First-principles data

compound & case & functional & remark & energetically favored charge state across the whole bandgap of monolayer (ML) WSe$_{2}$ [e] \\
\hline
an O vacancy near the interface of amorphous HfO2 on monolayer WSe2 & 2.0 Å into the amorphous HfO2 from interface 1, at a site bonded to 3 Hf & HISS & one site in one model; shallow levels aren't counted; the defect moves or rebonds away from this site; includes a wider rearrangement of the stack; a lower structure may be missing & 2 \\